Simulation summary

Task: estimate the rev-vdW-DF2 result for BGa2Sb3As6 (P3m1).
Answer: ΔHf 0.14 eV per atom

Q: What does HSE give for Zn3V2O8 (zinc orthovanadate) (R-3m) (+2% isotropic strain within the (0001) plane)?
A: The atomic volume is 11.4 A^3/atom.